TiMoAl6 (space group C2/m); r2SCAN; theoretical density 4.193 g/cm³; average nearest-neighbor distance 2.679 angstrom; unit-cell edge length a 9.231 angstrom; b-axis lattice constant 3.775 angstrom; c-axis lattice parameter 7.623 angstrom; conventional-cell β 114.3 degrees
AlIn4NSb4 (space group No. 160); HSE06; theoretical E_gap 0.00 eV
C20H14S2 (space group No. 14), at 2 GPa; r2SCAN+D3(BJ); electron effective mass m* 1.47 m_0
PSiF7 (space group No. 2); LDA (remark: doubtful); harmonic average of the effective mass of holes over crystal directions 5.340 m_0